## Na2MgHgF6 [R3]
evGW0@r2SCAN results
theoretical energy band gap: 7.1 eV

## chalcopyrite CuBSe₂ [#122]
TASK results
theoretical energy band gap: 2.1 eV

## Zn₃Al₂S₅Se [#146], (0001) biaxial strain, ε = -1.5%
DFT-r2SCAN results
theoretical energy band gap: 3.0 eV

## cadmium germanium nitride [#119]
DFT-HSE06 results
theoretical energy band gap: 0.8 eV

## Pb₄Cd₂Se₅Te [#164], (0001) biaxial strain, ε = +0.75%
DSH results
theoretical energy band gap: 0.7 eV

## NaLiAg2HfS4 [P-42m], +1% biaxial strain in the (001) plane
DFT (LDA) results
theoretical energy band gap: 1.5 eV

## Ba₆GeO₈ [#225]
DD-r2SCANH results
theoretical energy band gap: 2.9 eV

## strontium metasilicate [#148]
DFT (LDA) results
theoretical energy band gap: 5.2 eV

## BaLuTe₂ [#123], at the lattice parameters of BaLaTe₂
DFT-HSE06 results
theoretical energy band gap: 0.0 eV

## Sc₂GaN₃ [#139], pressure: 6 GPa
WC+SOC results
theoretical energy band gap: 0.3 eV

## TiWGe₂Si₂ [#22]
HSE03 results
theoretical energy band gap: 0.0 eV

## m-hafnia, [001]–[010] shear strain: +1.12%
DFT-HSE06 results
theoretical energy band gap: 5.6 eV
measured: unstrained HfO2 (monoclinic, P21/c): band gap 5.7 eV

## Mg2TaN3 [Cmc21]
DFT-r2SCAN results
theoretical energy band gap: 3.4 eV

## arsenic(III) oxide [#43]
DFT-PBEsol results
theoretical energy band gap: 3.4 eV
measured: As2O3 (phase not stated): band gap 4.0 eV (approximate value)

## Zr₃S₅Te [#156], pressure: 1.5 GPa
HSE06+D3(BJ) results
theoretical energy band gap: 0.0 eV

## Hg₅S₂Te₃ [#160]
DFT-HSE06 results
theoretical energy band gap: 0.0 eV

## SrAl [#63]
DFT-HSE06 results
theoretical energy band gap: 0.0 eV

## ScSbSe₃ [#11]
optB86b-vdW results
theoretical energy band gap: 0.6 eV

## Sn₂S₂SeTe [#156]
vdW-DF3-opt2 results
theoretical energy band gap: 0.0 eV

## CoNi3In4 [Im-3m]
r2SCAN+rVV10 results
theoretical energy band gap: 0.0 eV

## B₄AlSb₃As₂ [#44], +2.25% strain along the [001] axis, no transverse cell relaxation
DFT-PBEsol results
theoretical energy band gap: 0.0 eV

## Ag₂In₂Se₃Te [#5]
DD-PBE0 results
theoretical energy band gap: 0.7 eV

## RbK₃In₄Pb₂Sn₂ [#107]
DFT-HSE06 results
theoretical energy band gap: 0.0 eV

## BeZn₂Ge₃As₆ [#5]
HSEsol results
remark: doubtful
theoretical energy band gap: 0.3 eV

## Li₃Lu₂ScTe₆ [#162]
DFT-HSE06 results
theoretical energy band gap: 1.5 eV

## SrCaS6 [P-4]
DFT-PBEsol results
theoretical energy band gap: 1.4 eV

## Sr2CdAsSb [Cmc21], +1.5% biaxial strain in the (010) plane, other dimensions held
DFT-HSE06 results
theoretical energy band gap: 0.9 eV

## Li₂TaBiO₆ [#146]
BLYP results
theoretical energy band gap: 1.7 eV

## CsSbO₂ [#15]
DD-PBE0 results
theoretical energy band gap: 4.3 eV

## RbKCa₂Sb₂ [#99]
DFT (LDA) results
theoretical energy band gap: 1.4 eV

## La₂Pt₂Zn [#12]
DFT-r2SCAN results
theoretical energy band gap: 0.0 eV

## tetragonal zircon BVO, (001) biaxial strain, ε = +2.25%
HISS results
theoretical energy band gap: 4.6 eV